crystal & space group & functional & result \\
\hline
InGa2Se3 & C2/c & r2SCAN+rVV10 & electron effective mass 0.14 m_e \\
hexagonal HSeZr & P-6m2 & r2SCAN+rVV10 & net spin moment 0.0 Bohr magnetons per atom \\